{"formula": "gas-phase reaction PF3 → PF2 + F", "xc": "a collision-limit estimate on ωB97M(2)//PBE0-D3(BJ) with Lindemann falloff", "remark": "not checked against measurements", "log10 of the upper limit to the rate constant in s⁻¹ at 300 °C in 100 Pa of N2": -35.9}
{"formula": "gas-phase reaction CH3C(CH3)NCCH → CH3C(CH2)NCCH + H", "xc": "a collision-limit estimate on ωB97M(2)//PBE0-D3(BJ) with Lindemann falloff", "remark": "not checked against measurements", "log10 of the upper limit to the rate constant in s⁻¹ at 300 °C in 100 Pa of N2": -17.0}
{"formula": "the gas-phase reaction Ni(CH2CHCH2)Cp → NiCp + CH2CHCH2", "xc": "a collision-limit estimate on CCSD(T)//PBE0-D3(BJ) with Lindemann falloff", "remark": "not checked against measurements; a large T1 diagnostic; the program warned about an electronic state", "log10 of the upper limit to the rate constant in s⁻¹ at 300 °C in 100 Pa of N2": -12.5}
{"formula": "gas-phase reaction Al(EtCp)(CH3)2 → Al(cyclo[C(CH2)CHCHCHCH])(CH3)2 + CH3", "xc": "a collision-limit estimate on PBE0-D3(BJ) with Lindemann falloff", "remark": "not checked against measurements", "log10 of the upper limit to the rate constant in s⁻¹ at 300 °C in 100 Pa of N2": -8.9}
{"formula": "gas-phase reaction AlH2(dmap) → AlH2 + dmap", "case": "dmap: 1-dimethylamino-2-propoxide", "xc": "a collision-limit estimate on ωB97M(2)//PBE0-D3(BJ) with Lindemann falloff", "remark": "not checked against measurements", "log10 of the upper limit to the rate constant in s⁻¹ at 300 °C in 100 Pa of N2": -33.2}
{"formula": "gas-phase reaction OCHCHCO → OCCHCO + H", "xc": "a collision-limit estimate on ωB97M(2)//PBE0-D3(BJ) with Lindemann falloff", "remark": "not checked against measurements", "log10 of the upper limit to the rate constant in s⁻¹ at 300 °C in 100 Pa of N2": -17.2}
{"formula": "gas-phase reaction Al(CH3CH(CH3)O)Cl2 → Al(CH3CH(CH3)O)Cl + Cl", "xc": "a collision-limit estimate on CCSD(T)//PBE0-D3(BJ) with Lindemann falloff", "remark": "not checked against measurements", "log10 of the upper limit to the rate constant in s⁻¹ at 300 °C in 100 Pa of N2": -27.3}
{"formula": "gas-phase reaction CH3CH2CCH → CH3CHCCH + H", "xc": "a collision-limit estimate on ωB97M-V//PBE0-D3(BJ) with Lindemann falloff", "remark": "not checked against measurements", "log10 of the upper limit to the rate constant in s⁻¹ at 300 °C in 100 Pa of N2": -16.2}
{"formula": "gas-phase reaction CH3CH(OH)CH2NCH2 → CH3CHOH + CH2NCH2", "xc": "a collision-limit estimate on CCSD(T)//PBE0-D3(BJ) with Lindemann falloff", "remark": "not checked against measurements", "log10 of the upper limit to the rate constant in s⁻¹ at 300 °C in 100 Pa of N2": -9.0}
{"formula": "gas-phase reaction AlH2(CH3O) → AlH(CH3O) + H", "xc": "a collision-limit estimate on ωB97M(2)//PBE0-D3(BJ) with Lindemann falloff", "remark": "not checked against measurements", "log10 of the upper limit to the rate constant in s⁻¹ at 300 °C in 100 Pa of N2": -15.7}
{"formula": "the gas-phase reaction MoOBr4 → MoBr4 + O", "xc": "a collision-limit estimate on ωB97M(2)//PBE0-D3(BJ) with Lindemann falloff", "remark": "not checked against measurements", "log10 of the upper limit to the rate constant in s⁻¹ at 300 °C in 100 Pa of N2": -26.0}
{"formula": "gas-phase reaction TaH3Cp2 → TaH3Cp + Cp", "xc": "a collision-limit estimate on PBE0-D3(BJ) with Lindemann falloff", "remark": "not checked against measurements", "log10 of the upper limit to the rate constant in s⁻¹ at 300 °C in 100 Pa of N2": -20.0}